Simulation summary

crystal & space group & functional & remark & result \\
\hline
Co2Ni2GeTi & P4mm & PBEsol & without LO-TO splitting & top zone-centre optical mode 292 cm-1 \\
LaHfPd2Ga2 & P-3m1 & PBEsol & without LO-TO splitting & top zone-centre optical mode 219 cm-1 \\
SrPbCu2O2Se2 & P3m1 & r²SCAN+rVV10 & - & lowest q = 0 optical phonon frequency ν_opt (minus sign if imaginary) 38.59 cm-1 \\
ZrAgSn & I4mm & MACE-MPA-0 (machine-learned potential) & - & G_VRH 19.99 GPa; isotropic Young's modulus in the Voigt–Reuss–Hill (VRH) scheme 55.42 GPa; C11 104.0 GPa; C12 58.71 GPa; C13 77.81 GPa; C33 96.59 GPa \\